DFT results

| formula | space group | case | theory | remark | result |
|---|---|---|---|---|---|
| trigonal Al₂InN₃ | P3̄m1 | - | HSE | - | calculated smallest direct gap 3.961 eV |
| SnGeO4 | P21/c | (010) surface, 9.8 Å film | GGA-PBE | - | ionization potential 7.54 eV |
| Sc4YN5 | C2/m | - | HSE03 | - | calculated widest gap near the Fermi level 0.791 eV; calculated gap between filled and empty levels 0.791 eV |
| TiSnS2Te2 | P3m1 | - | r2SCAN+D3(BJ) | doubtful | density of states within about 0.4 eV of the Fermi level 0.344 states/eV per atom |
| LaNiSi2 | Cmcm | (001) surface, 8.2 Å film | PET-OMat-S (machine-learned potential) | - | surface energy 1.26 J/m2 |
| trigonal PdNiSi | P31m | Si_Ni⁰, 27-atom supercell, referenced to the pure elements | MACE-MPA-0 (machine-learned potential) | - | formation energy 2.14 eV |
| monoclinic Cd₂Hg₃ZnSe₃Te₃ | Cm | - | AM05 | doubtful: it includes the strain energy of another functional's geometry | formation energy -0.31 eV/atom |
| monoclinic Ga₂Al₂P₃As | Cm | (0 1 0) face, 3.9 Å slab | r²SCAN | - | mean distance to the nearest neighbour 2.298 Å; distance between the film's outermost nuclei 2.616 Å; shortest distance between two atoms 2.276 Å |